According to r2SCAN+rVV10, the (110) surface plane of AgPdSc in I4mm, No. 107 (film 9.7 angstroms in thickness) has a work function of 3.95 eV.

At the HISS level, the (110) surface plane of Pt₂Co₃Fe₅ in P4/mmm, No. 123 (film 7.7 angstroms in thickness) shows a work function of 4.75 eV.

According to HSE12s, the (110) surface plane of AlCuNiZr in F-43m, No. 216 (film 8.6 angstroms in thickness) has a work function of 3.89 eV.

At the MS-PBEl level, the (010) surface plane of Al₅Cu₂CoRu in Imm2, No. 44 (film 18.5 angstroms in thickness) (remark: doubtful) shows a work function of 4.23 eV.

At the LDA level, a (10-10) surface slab of InNi₂Mg (roughly 11 angstroms thick, using the ordered phase's crystallographic axes) shows a work function of 4.67 eV.

At the r²SCAN level, the (311) surface plane of Ir₃Cr in Pm-3m, No. 221 (film 3.4 angstroms in thickness) (remark: doubtful) shows a work function of 4.74 eV.

According to GGA-PBEsol, the (10-10) surface plane of Pd₆Ca₂As₃ in P-62m, No. 189 (film 12.6 angstroms in thickness) has a work function of 3.86 eV.

According to PBEsol+SOC, the (110) surface plane of Co₂RhFe₃ in P4/mmm, No. 123 (film 4.0 angstroms in thickness) has a work function of 4.91 eV.

At the GGA-PBEsol level, the (110) surface plane of CuAuF₆ in P2₁/c, No. 14 (film 8.6 angstroms in thickness) shows a work function of 7.79 eV.

According to r²SCAN, a 2D form of In₂ZnS₄ (remark: doubtful) has a work function of 6.77 eV.

According to r²SCAN, the (110) surface plane of PdScLiGe in F-43m, No. 216 (film 6.6 angstroms in thickness) has a work function of 2.90 eV.

According to r2SCAN+rVV10, the (0001) surface plane of AuCo₂Sc₄ in R-3m, No. 166 (film 14.2 angstroms in thickness) has a work function of 2.81 eV.